DFT results

[PBEsol on HSE06 geometries] rutile (titanium(IV) oxide), substitutional Ag impurity at the Ti site (AgTi), charge -2, spin 1/2, about C2h symmetry, nucleus: Ti with 6 O at 1.81 to 2.03 Å, 2.95 Å from the atom with the most spin, mean of 2 alike (remark: hardly checked against measurements for such a metal): isotropic part of the ⁴⁷Ti hyperfine tensor = 0.77 MHz, axial component of the ⁴⁷Ti hyperfine tensor, (A∥ − a_iso)/2 = 0.09 MHz